First-principles data

According to PET-OMat-S (machine-learned potential), Fe6SnPb2Si3 (space group P3m1) has a formation enthalpy of 0.04 eV/atom.

At the optB88-vdW level, Pd1 Ta1 (space group P4/nmm, no. 129) (remark: doubtful: it includes the strain energy of another functional's geometry) shows a formation enthalpy of -0.36 eV/atom.

According to DFT-PBE, GeSi3O8 (space group C2) (remark: doubtful: it includes the strain energy of another functional's geometry) has a formation enthalpy of -2.40 eV/atom.

At the DFT-PBE level, Be1 Cd2 S1 Se2 (space group Imm2, no. 44) shows a formation enthalpy of -0.64 eV/atom.

According to DFT-PBE, Fe2RhCo (space group Cmmm) (remark: doubtful: it includes the strain energy of another functional's geometry) has a formation enthalpy of -0.05 eV/atom.

At the DFT-PBEsol level, Ca2 O6 Ti1 Zr1 (space group P4mm, no. 99) shows a formation enthalpy of -3.26 eV/atom.

According to DFT (r2SCAN), N6 Ti2 W3 Zr1 (space group P3m1, no. 156) has a formation enthalpy of -0.96 eV/atom.

At the SevenNet-0 (machine-learned potential) level, Al2 As1 Ga2 P3 (space group Cm, no. 8) shows a formation enthalpy of -0.51 eV/atom.

At the PET-OMAD-S (machine-learned potential) level, L10 PtZn shows a formation enthalpy of -0.57 eV/atom.

According to r2SCAN+rVV10, Hf1 S4 Zr1 (space group P6̄m2, no. 187) (remark: doubtful: it includes the strain energy of another functional's geometry) has a formation enthalpy of -1.64 eV/atom.

According to DFT (r2SCAN), Ag2 Cu3 (space group R3̄m, no. 166) has a formation enthalpy of 0.11 eV/atom.

At the DFT (r2SCAN) level, Cl1 I1 In2 (space group P4/mmm, no. 123) shows a formation enthalpy of -0.72 eV/atom.

At the PET-OMat-S (machine-learned potential) level, Ca2ZnBi2 (space group Ibam) shows a formation enthalpy of -0.60 eV/atom.

According to DFT-PBEsol, HgTe (space group F-43m) has a formation enthalpy of -0.17 eV/atom. In the lab, it shows a formation enthalpy of -33.9 kJ/mol (298 K).

At the PET-MAD-S 1.6 (machine-learned potential) level, AgCd2AlS4 (space group Pmn21) shows a formation enthalpy of -0.89 eV/atom.

At the PET-OMAD-S+D3(BJ) (machine-learned potential) level, S1 Sb4 Te5 (space group Pm, no. 6) shows a formation enthalpy of -0.14 eV/atom.

At the DFT-PBE level, B10 Ni1 Y2 (space group Pbam, no. 55) shows a formation enthalpy of -0.51 eV/atom.

According to DFT (r2SCAN), SZO (space group P4mm, no. 99) has a formation enthalpy of -3.60 eV/atom. In the lab, SrZrO3 (Pnma) shows a formation enthalpy of -1767.3 kJ/mol (298 K).

According to rVV10, Se4 Sn1 W1 (space group P3m1, no. 156) has a formation enthalpy of -0.16 eV/atom.

At the DFT-PBE level, Co1 Ge2 Ni3 Si2 (space group Pm, no. 6) shows a formation enthalpy of -0.40 eV/atom.

According to MACE-MPA-0 (machine-learned potential), As2 K2 Ni1 (space group Cmcm, no. 63) has a formation enthalpy of -0.43 eV/atom.

According to DFT-PBE, Ga8 Ni1 Sc2 (space group P4/mmm, no. 123) has a formation enthalpy of -0.46 eV/atom.

At the DFT-PBEsol level, Sr5In4Al (space group P4/mmm) shows a formation enthalpy of -0.38 eV/atom.

At the DFT-PBEsol level, Co1 Fe2 Ni1 (space group P4mm, no. 99) shows a formation enthalpy of 0.04 eV/atom.